DFT results

| Crystal | Case | Theory | Remark | Log10 of the net rate per site in s⁻¹, ignoring competing reactions (150 °C) | Log10 of the net rate per site in s⁻¹, ignoring competing reactions (250 °C) | Log10 of the net rate per site in s⁻¹, ignoring competing reactions (350 °C) | Log10 of the net rate per site in s⁻¹, ignoring competing reactions (450 °C) |
|---|---|---|---|---|---|---|---|
| methylated a-SiO2 slab modeling SiOCH, bearing 2.8 Si-CH3 groups and 1.4 OH groups per nm² | reaction O-H* + Hf(NEtMe)4 → O-Hf(NEtMe)3* + HNEtMe (Hf(NEtMe)4 = tetrakis(ethylmethylamido)hafnium), 1.45 nm² cell, gas at 10 Pa | transition-state theory on optB88-vdW//r2SCAN+rVV10 | r2SCAN+rVV10 missed its lab check on sticking probabilities; an upper limit; no saddle was found; one patch of a glass that a learned potential made; the slab may have a lower form | 4.1 | 4.1 | 4.0 | 4.0 |